Simulation summary

Within DFT (r2SCAN), tetragonal Na3ScF2I4 in I4/mmm is found to have a reciprocal of the direction-averaged inverse hole effective mass of 1.911 m0.